First-principles data

Q: What does r²SCAN give for Se6 Ti3 V1 (space group R-3, No. 148)?
A: The Ti–Se nearest-neighbor distance is 2.58 Å and the V–Se nearest-neighbor distance is 2.59 Å.

Task: estimate the r²SCAN result for La3DyO6 (space group R-3).
Answer: Dy–O nearest-neighbor distance 2.27 Å and La–O nearest-neighbor distance 2.37 Å

Task: estimate the r²SCAN result for La1 Mg5 Y4 (space group P4/mmm, No. 123).
Answer: Y–Mg nearest-neighbor distance 3.29 Å and La–Mg nearest-neighbor distance 3.45 Å

Task: estimate the r²SCAN result for Al1 H8 Na2 Pu1 (space group P2/m, No. 10).
Answer: Al–H nearest-neighbor distance 1.70 Å, shortest H–H bond length 2.09 Å, Na–H nearest-neighbor distance 2.15 Å and Pu–H nearest-neighbor distance 2.31 Å

Q: What does r²SCAN+rVV10 give for P1 Sn1 Te2 Y4 (space group P2/m, No. 10)?
A: The Y–P nearest-neighbor distance is 2.87 Å, the Y–Sn nearest-neighbor distance is 2.97 Å and the Y–Te nearest-neighbor distance is 3.09 Å.

Q: What does r²SCAN give for Ca8GaAl2 (space group C2/m)?
A: The Ca–Ga nearest-neighbor distance is 3.13 Å and the Ca–Al nearest-neighbor distance is 3.14 Å.

Q: What does r²SCAN give for Hf1 Pt6 Rh1 (space group P4/mmm, No. 123)?
A: The shortest Pt–Pt bond length is 2.78 Å, the Hf–Pt nearest-neighbor distance is 2.80 Å and the Rh–Pt nearest-neighbor distance is 2.80 Å.

Q: What does r²SCAN give for SrGeO3 (space group R-3)?
A: The Ge–O nearest-neighbor distance is 1.91 Å and the Sr–O nearest-neighbor distance is 2.37 Å.

Q: What does r²SCAN give for F6 H1 K1 Rh1 (space group P1, No. 1)?
A: The H–F nearest-neighbor distance is 1.08 Å, the Rh–F nearest-neighbor distance is 1.86 Å and the K–F nearest-neighbor distance is 2.65 Å.

Task: estimate the r²SCAN+U result for Br6 Cd1 Ce1 Tl1 (space group P-31c, No. 163).
Answer: Cd–Br nearest-neighbor distance 2.80 Å, Ce–Br nearest-neighbor distance 2.93 Å and Tl–Br nearest-neighbor distance 3.33 Å

Task: estimate the r²SCAN+U result for Al1 Mn2 O9 Sr3 (space group P-3m1, No. 164).
Answer: Mn–O nearest-neighbor distance 1.88 Å, Al–O nearest-neighbor distance 1.91 Å and Sr–O nearest-neighbor distance 2.68 Å

Q: What does r²SCAN give for Ir6 P1 Sc2 (space group Fm-3m, No. 225)?
A: The Ir–P nearest-neighbor distance is 2.20 Å and the Sc–Ir nearest-neighbor distance is 2.91 Å.

Q: What does r²SCAN give for VCo2Pd (space group R-3m)?
A: The V–Co nearest-neighbor distance is 2.41 Å, the shortest Pd–Pd bond length is 2.60 Å and the V–Pd nearest-neighbor distance is 2.60 Å.

Task: estimate the r²SCAN result for Al3 C3 Ta4 Y2 (space group C2/c, No. 15).
Answer: Ta–C nearest-neighbor distance 2.15 Å, Y–C nearest-neighbor distance 2.50 Å and shortest Al–Al bond length 2.80 Å

Q: What does r²SCAN give for Pt6 Rh2 Sn1 (space group P4_2/mnm, No. 136)?
A: The Rh–Sn nearest-neighbor distance is 2.76 Å and the shortest Pt–Pt bond length is 2.77 Å.

Q: What does r²SCAN+rVV10 give for Br4 Na1 Se1 (space group P-1, No. 2)?
A: The Se–Br nearest-neighbor distance is 2.53 Å and the Na–Br nearest-neighbor distance is 2.91 Å.